Simulation summary

monoclinic ZrO<sub>2</sub>, space group P21/c, with Al on 9.38% and V on 9.38% of cation sites, stress-free, one quasi-random Zr26Al3V3O64 cell; r2SCAN (remark: not checked against measurements); mean optical permittivity: 4.95
Gd/F co-substituted polar orthorhombic ZrO<sub>2</sub>, Gd at 3.12% of the cation sublattice and F at 1.56% of the anion sublattice, stress-free, one quasi-random Zr31GdO63F cell; r2SCAN (remark: not checked against measurements); mean optical permittivity: 4.98
Y-doped ferroelectric ZrO<sub>2</sub> (Pca21, 12.5% cation substitution, 3.12% of O sites vacant for charge compensation) with dopants filling adjacent (001) cation planes one after another, stress-free, Zr28Y4O62 cell; r2SCAN (remark: the polar phase is strongly distorted); mean optical permittivity: 4.86
polar orthorhombic (Pca21) Hf0.5Zr0.5O2 with Eu on 6.25% of the cation sites and compensating vacancies on 1.56% of the O sites, stress-free, one quasi-random Hf15Zr15Eu2O63 cell; PBEsol (remark: not checked against measurements); mean optical permittivity: 5.26
Hf<sub>0.5</sub>Zr<sub>0.5</sub>O<sub>2</sub> (polar orthorhombic, Pca2_1) co-doped with La on 6.25% and Si on 3.12% of cation sites, with charge-compensating vacancies on 1.56% of the O sublattice, stress-free, one quasi-random Zr15Hf14La2SiO63 cell; r2SCAN (remark: not checked against measurements); mean optical permittivity: 4.76
Sn-doped monoclinic ZrO<sub>2</sub> (P21/c) with 25% of cation sites substituted, stress-free, one quasi-random Zr24Sn8O64 cell; r2SCAN (remark: not checked against measurements); mean optical permittivity: 4.71
monoclinic (P21/c) HfO2 with Si on 12.5% of the cation sites, with the dopants clustered on neighbouring sites, stress-free, Hf28Si4O64 cell; r2SCAN (remark: not checked against measurements; the monoclinic phase is strongly distorted); mean optical permittivity: 4.43
La-doped tetragonal (P42/nmc) ZrO<sub>2</sub> with La on 12.5% of cation sites and compensating vacancies on 3.12% of O sites, clamped to the polar phase's (111) plane at +2% biaxial strain, in its own lowest orientation, one quasi-random Zr28La4O62 cell; PBEsol (remark: not checked against measurements; the tetragonal cell is distorted, and is tetragonal only on average); mean optical permittivity: 5.36
HfO<sub>2</sub> (polar orthorhombic, Pca2_1) co-doped with Y on 12.5% and Ce on 6.25% of cation sites, with charge-compensating vacancies on 3.12% of the O sublattice, stress-free, one quasi-random Hf26Y4Ce2O62 cell; r2SCAN (remark: not checked against measurements; the polar phase is strongly distorted); mean optical permittivity: 4.74
tetragonal (P42/nmc) ZrO<sub>2</sub> co-doped with 6.25 at.% Sc and 6.25 at.% V (cation basis), stress-free, one quasi-random Zr28Sc2V2O64 cell; HSE06 (remark: not checked against measurements; the tetragonal cell is distorted, and is tetragonal only on average; the cell is held, and may deform if free); mean optical permittivity: 4.74
tetragonal (P42/nmc) HfO2 with Sc on 12.5% of the cation sites and F on 6.25% of the anion sites, stress-free, one quasi-random Hf28Sc4O60F4 cell; r2SCAN+rVV10 (remark: not checked against measurements; the tetragonal cell is distorted, and is tetragonal only on average); mean optical permittivity: 4.58
Mg-doped tetragonal (P42/nmc) ZrO<sub>2</sub> with Mg on 9.38% of cation sites and compensating vacancies on 4.69% of O sites, stress-free, one quasi-random Zr29Mg3O61 cell; LDA (remark: not checked against measurements); mean optical permittivity: 5.34
HfO<sub>2</sub> (polar orthorhombic, Pca2_1) co-doped with Gd on 12.5% and Ge on 6.25% of cation sites, with charge-compensating vacancies on 3.12% of the O sublattice, stress-free, one quasi-random Hf26Gd4Ge2O62 cell; LDA (remark: not checked against measurements); mean optical permittivity: 5.00
Ba-doped tetragonal (P42/nmc) ZrO<sub>2</sub> with Ba on 3.12% of cation sites and compensating vacancies on 1.56% of O sites, stress-free, one quasi-random Zr31BaO63 cell; LDA (remark: not checked against measurements; the cell is held, and may deform if free); mean optical permittivity: 5.54
Nd-doped tetragonal (P42/nmc) Hf<sub>0.5</sub>Zr<sub>0.5</sub>O<sub>2</sub> with Nd on 18.8% of cation sites and compensating vacancies on 4.69% of O sites, stress-free, one quasi-random Hf13Zr13Nd6O61 cell; HSE06 (remark: not checked against measurements; the tetragonal cell is distorted, and is tetragonal only on average; the cell is held, and may deform if free; nearer to cubic than to tetragonal); mean optical permittivity: 4.45
monoclinic Hf<sub>0.5</sub>Zr<sub>0.5</sub>O<sub>2</sub>, space group P21/c, with Ge on 6.25% and Ti on 6.25% of cation sites, stress-free, one quasi-random Hf14Zr14Ge2Ti2O64 cell; PBEsol (remark: not checked against measurements); mean optical permittivity: 5.25